| Compound | System | Method | Remark | d33,f piezo coefficient of a clamped thin film (c-axis direction) [pm/V] |
|---|---|---|---|---|
| wz-ZnS with a cation-site Cd concentration of 50% | stress-free, one quasi-random Zn24Cd24S48 cell, single domain | r2SCAN+rVV10 | not checked against measurements | 3.26 |